With r2SCAN, we obtain for Cu1 O6 Ru1 Sr2 (space group Cm) a shear modulus of 51.9 GPa, a Young's modulus of 139 GPa, a Poisson ratio of 0.34, a density of 6.08 g/cm³, a hydrostatic bulk modulus of 147 GPa and a universal anisotropy index of 1.1.
Calculations on B4 Mo2 V1 (space group Immm) with r2SCAN yield a shear modulus of 217 GPa, a Young's modulus of 528 GPa, a Poisson ratio of 0.21, a density of 7.34 g/cm³, a hydrostatic bulk modulus of 307 GPa and a universal anisotropy index of 0.11.
Calculations on O12 Sc1 Sr4 Ti3 (space group Im3̄m) with r2SCAN yield a shear modulus of 106 GPa, a Young's modulus of 263 GPa, a Poisson ratio of 0.25, a density of 4.90 g/cm³, a hydrostatic bulk modulus of 173 GPa and a universal anisotropy index of 0.05.
Calculations on Al12 Fe1 Mn1 (space group Amm2) with r2SCAN yield a shear modulus of 70.6 GPa, a Young's modulus of 173 GPa, a Poisson ratio of 0.22, a density of 3.47 g/cm³, a hydrostatic bulk modulus of 104 GPa and a universal anisotropy index of 0.33.